Computed values

## NH₃ adsorbate on Ru(0001) predosed with 1.3 hfac per square nanometre, 1.59 nm² cell, hfac: hexafluoroacetylacetonate
RPBE//rev-vdW-DF2 results
remark: the same calculation in rev-vdW-DF2 missed its lab check on clean surfaces; the clean surface's cell may differ in width
change in adsorption energy from the clean surface (positive if weaker): -0.29 eV

## Al(CH3)3 adsorbed on Rh(111) precovered with 1.9 acac per nm², 1.57 nm² cell, acac: acetylacetonate
r2SCAN+rVV10//rev-vdW-DF2 results
remark: the same calculation in rev-vdW-DF2 missed its lab check on clean surfaces; an adsorbed state may be short-lived; the slab's lower magnetic state isn't used; the clean surface's cell may differ in width
change in adsorption energy from the clean surface (positive if weaker): 0.36 eV

## MoOF₄ on Si-precovered Mo(110) (10.7 Si/nm²), 1.12 nm² surface supercell
RPBE//rev-vdW-DF2 results
remark: the same calculation in rev-vdW-DF2 missed its lab check on clean surfaces; it may split as it lands; it binds differently on the clean surface
change in adsorption energy from the clean surface (positive if weaker): 1.78 eV

## CH₂OH adsorbed on the (211) face of iridium already covered with 1.6 cyclopentadienyl ligands per square nanometer, 1.82 nm² surface supercell
optB88-vdW//rev-vdW-DF2 results
remark: the same calculation in rev-vdW-DF2 missed its lab check on clean surfaces; an adsorbed state may be short-lived; the clean surface's cell may differ in width
change in adsorption energy from the clean surface (positive if weaker): 0.15 eV